Calculated properties

Crystal & Symmetry & Method & Remark & Maximum zone-center phonon frequency (no LO-TO splitting) [cm-1] \\
\hline
TlAlPAs & Cc, #9 & PET-OMat-S (machine-learned potential) & without LO-TO splitting & 417 \\
V₃TaN & Pm3̄m, #221 & DFT-PBEsol & without LO-TO splitting & 654 \\